First-principles data

[r²SCAN+rVV10] Mg3CdTe4 (P-4m2): net magnetic moment μ = 0.00 μB/atom
[r2SCAN] Ir3Ni (I4/mmm, no. 139), (110)-oriented surface: electron work function = 4.94 eV
[HSE06] Gd2EuSe4 (I-42d, no. 122): calculated Eg (direct) = 1.83 eV, calculated band gap including spin-orbit coupling = 1.59 eV
[AMSET without the carriers' screening of phonons (r²SCAN's bands fitted to HSE06's, with spin-orbit coupling)] stannite GaZn2CuSe4 (I-42m, no. 121): S (AMSET, ne = 10¹⁹ cm⁻³, T = 900 K) = -193 μV/K, 1/τ_POP (electrons, pure crystal, 900 K) = 78.5 per ps, relative contribution of polar optical phonons to electron scattering in the pure crystal at 900 K = 93 %, electrical conductivity at an electron concentration of 10¹⁹ cm⁻³ and 900 K (AMSET) = 164 S/cm
[G0W0 from r²SCAN (with r²SCAN's spin-orbit coupling added)] Tl3AsS3 (R3m, no. 160): smallest direct bandgap in single-shot GW (G₀W₀) with spin–orbit effects = 1.76 eV, calculated G₀W₀+SOC gap difference Eg(direct) − Eg(fundamental) = 0.00 eV
[r2SCAN] actinium oxyfluoride (F-43m, no. 216), (110)-oriented surface: ionization potential (IP) = 4.34 eV
[r²SCAN+rVV10] Al2GeS (I-42d, no. 122), (110)-oriented surface: specific surface energy = 0.89 J/m2
[r2SCAN] molybdenum borocarbide (Cmcm, no. 63): ρph(300 K) along the best-conducting direction (r2SCAN, SOC-corrected where applicable) = 35.44 μΩ·cm